First-principles data

Compound  Space group  Theory  Bulk elastic modulus [GPa]
ordered Cd0.2Zn0.8S  I-4m2, #119  Stillinger-Weber (force field)  75